Computed values

Within BEEF-vdW, InPd2Zn (No. 225) is found to have a volume of 17 Å³/atom.
Within vdW-DF2, VNi (No. 221) is found to have a volume of 13 Å³/atom.